Computed values

- rhombohedral Mo<sub>2</sub>Sb<sub>3</sub> [R-3c]: PBEsol+DMFT largest lasting magnetic moment of any d shell in the paramagnetic regime 0.278 μB, largest instantaneous d-shell magnetic moment 1.801 μB, ratio of the quasiparticle effective mass to the band mass 1.209
- Pt4CoAl5 [P4/mmm], +1.5% shear strain between [001] and [100]: PBEsol+DMFT largest lasting magnetic moment of any d shell in the paramagnetic regime 0.399 μB, largest instantaneous d-shell magnetic moment 1.350 μB, ratio of the quasiparticle effective mass to the band mass 1.310
- B20 CrGe, +1.5% strain applied along the [111] axis: PBEsol+DMFT largest lasting magnetic moment of any d shell in the paramagnetic regime 0.981 μB, largest instantaneous d-shell magnetic moment 2.227 μB, ratio of the quasiparticle effective mass to the band mass 2.001
- hexagonal Y<sub>3</sub>MnAl<sub>3</sub>Sn<sub>2</sub> [P-62m]: PBEsol+DMFT largest lasting magnetic moment of any d shell in the paramagnetic regime 2.536 μB, largest instantaneous d-shell magnetic moment 2.949 μB
- rhombohedral NbTiCo<sub>10</sub> [R-3]: PBEsol+DMFT largest lasting magnetic moment of any d shell in the paramagnetic regime 0.496 μB, largest instantaneous d-shell magnetic moment 1.728 μB, ratio of the quasiparticle effective mass to the band mass 1.699
- orthorhombic Co<sub>4</sub>PtNi [Pmm2]: PBEsol+DMFT largest lasting magnetic moment of any d shell in the paramagnetic regime 0.946 μB, largest instantaneous d-shell magnetic moment 1.670 μB, ratio of the quasiparticle effective mass to the band mass 2.318
- tetragonal Nb<sub>3</sub>TaMo<sub>4</sub> [P4/mmm]: PBEsol+DMFT largest lasting magnetic moment of any d shell in the paramagnetic regime 0.048 μB, largest instantaneous d-shell magnetic moment 1.754 μB, ratio of the quasiparticle effective mass to the band mass 1.088
- rhombohedral TiNb<sub>3</sub>W<sub>3</sub>Al [R3], -0.75% strain applied along the [11-20] axis: PBEsol+DMFT largest lasting magnetic moment of any d shell in the paramagnetic regime 0.085 μB, largest instantaneous d-shell magnetic moment 1.728 μB, ratio of the quasiparticle effective mass to the band mass 1.061
- tetragonal Fe<sub>2</sub>CoPtNi<sub>2</sub> [P4mm]: PBEsol+DMFT largest lasting magnetic moment of any d shell in the paramagnetic regime 2.337 μB, largest instantaneous d-shell magnetic moment 2.651 μB
- L12 SnNi<sub>3</sub>: PBEsol+DMFT largest lasting magnetic moment of any d shell in the paramagnetic regime 0.088 μB, largest instantaneous d-shell magnetic moment 0.984 μB, ratio of the quasiparticle effective mass to the band mass 1.589
- tetragonal Pt<sub>3</sub>Ni<sub>5</sub> [I-4m2]: PBEsol+DMFT largest lasting magnetic moment of any d shell in the paramagnetic regime 0.312 μB, largest instantaneous d-shell magnetic moment 1.056 μB, ratio of the quasiparticle effective mass to the band mass 1.836
- tetragonal NbZn<sub>2</sub>Co [P4/mmm]: PBEsol+DMFT largest lasting magnetic moment of any d shell in the paramagnetic regime 0.318 μB, largest instantaneous d-shell magnetic moment 1.782 μB, ratio of the quasiparticle effective mass to the band mass 1.350
- L10 VRh: PBEsol+DMFT largest lasting magnetic moment of any d shell in the paramagnetic regime 0.381 μB, largest instantaneous d-shell magnetic moment 1.921 μB, ratio of the quasiparticle effective mass to the band mass 1.366
- monoclinic Na<sub>2</sub>ScTiO<sub>4</sub> [P2/m]: PBEsol+DMFT largest lasting magnetic moment of any d shell in the paramagnetic regime 0.915 μB, largest instantaneous d-shell magnetic moment 1.331 μB
- full-Heusler TiCo<sub>2</sub>Ge: PBEsol+DMFT largest lasting magnetic moment of any d shell in the paramagnetic regime 0.508 μB, largest instantaneous d-shell magnetic moment 1.437 μB, ratio of the quasiparticle effective mass to the band mass 1.928
- trigonal InMnVF<sub>6</sub> [P312], -1.2% strain applied along the [11-20] axis: PBEsol+DMFT largest lasting magnetic moment of any d shell in the paramagnetic regime 4.913 μB, largest instantaneous d-shell magnetic moment 4.921 μB
- tetragonal Ta<sub>4</sub>Pt<sub>5</sub>Pd [P4/mmm], +1.5% strain applied along the [100] axis: PBEsol+DMFT largest lasting magnetic moment of any d shell in the paramagnetic regime 0.026 μB, largest instantaneous d-shell magnetic moment 0.683 μB, ratio of the quasiparticle effective mass to the band mass 1.007
- cubic Rh [Im-3m]: PBEsol+DMFT largest lasting magnetic moment of any d shell in the paramagnetic regime 0.297 μB, largest instantaneous d-shell magnetic moment 1.337 μB, ratio of the quasiparticle effective mass to the band mass 1.407
- cubic NaAg<sub>3</sub>TiTe<sub>4</sub> [P-43m]: PBEsol+DMFT largest lasting magnetic moment of any d shell in the paramagnetic regime 0.059 μB, largest instantaneous d-shell magnetic moment 1.582 μB
- ScZr2NbC4 [Cmmm]: PBEsol+DMFT largest lasting magnetic moment of any d shell in the paramagnetic regime 0.048 μB, largest instantaneous d-shell magnetic moment 1.628 μB, ratio of the quasiparticle effective mass to the band mass 1.009
- orthorhombic V<sub>11</sub>Co [Immm], -2.4% strain applied along the [001] axis: PBEsol+DMFT largest lasting magnetic moment of any d shell in the paramagnetic regime 0.252 μB, largest instantaneous d-shell magnetic moment 1.901 μB, ratio of the quasiparticle effective mass to the band mass 1.295
- tetragonal MnPd<sub>8</sub> [I4/mmm]: PBEsol+DMFT largest lasting magnetic moment of any d shell in the paramagnetic regime 4.178 μB, largest instantaneous d-shell magnetic moment 4.248 μB
- trigonal LiCrSe<sub>2</sub> [P-3m1]: PBEsol+DMFT largest lasting magnetic moment of any d shell in the paramagnetic regime 3.163 μB, largest instantaneous d-shell magnetic moment 3.368 μB
- orthorhombic Co<sub>4</sub>PtCu [Pmm2]: PBEsol+DMFT largest lasting magnetic moment of any d shell in the paramagnetic regime 1.010 μB, largest instantaneous d-shell magnetic moment 1.681 μB, ratio of the quasiparticle effective mass to the band mass 2.431
- orthorhombic Na<sub>3</sub>VSe<sub>4</sub> [Immm]: PBEsol+DMFT largest lasting magnetic moment of any d shell in the paramagnetic regime 0.097 μB, largest instantaneous d-shell magnetic moment 1.710 μB
- monoclinic Pd<sub>3</sub>Co<sub>2</sub>In<sub>2</sub> [C2/m], biaxially strained by +3% in the (100) plane, cell otherwise fixed: PBEsol+DMFT largest lasting magnetic moment of any d shell in the paramagnetic regime 1.494 μB, largest instantaneous d-shell magnetic moment 1.821 μB, ratio of the quasiparticle effective mass to the band mass 5.071
- monoclinic Mg<sub>2</sub>MnCdSeTe<sub>3</sub> [Pm], keeping the Mg<sub>2</sub>CdHgSeTe<sub>3</sub> lattice: PBEsol+DMFT largest lasting magnetic moment of any d shell in the paramagnetic regime 4.843 μB, largest instantaneous d-shell magnetic moment 4.859 μB
- tetragonal Ru<sub>4</sub>PtGa<sub>5</sub> [P4/mmm]: PBEsol+DMFT largest lasting magnetic moment of any d shell in the paramagnetic regime 0.164 μB, largest instantaneous d-shell magnetic moment 1.456 μB, ratio of the quasiparticle effective mass to the band mass 1.190
- tetragonal Ti<sub>6</sub>ZnSn [P4/mmm], -0.75% isotropic strain within the (001) plane: PBEsol+DMFT largest lasting magnetic moment of any d shell in the paramagnetic regime 0.258 μB, largest instantaneous d-shell magnetic moment 1.708 μB, ratio of the quasiparticle effective mass to the band mass 1.289
- orthorhombic Mn<sub>2</sub>CoPt<sub>2</sub>Pd<sub>3</sub> [Amm2]: PBEsol+DMFT largest lasting magnetic moment of any d shell in the paramagnetic regime 3.883 μB, largest instantaneous d-shell magnetic moment 3.993 μB
- hexagonal Hf<sub>3</sub>Pd<sub>2</sub>Al<sub>3</sub> [P-62m], -2% strain applied along the [1-100] axis: PBEsol+DMFT largest lasting magnetic moment of any d shell in the paramagnetic regime 0.000 μB, largest instantaneous d-shell magnetic moment 0.845 μB, ratio of the quasiparticle effective mass to the band mass 1.005
- trigonal VZrPt<sub>2</sub>S<sub>8</sub> [P3m1], at 0.5 GPa: PBEsol+DMFT largest lasting magnetic moment of any d shell in the paramagnetic regime 1.122 μB, largest instantaneous d-shell magnetic moment 1.993 μB, ratio of the quasiparticle effective mass to the band mass 1.938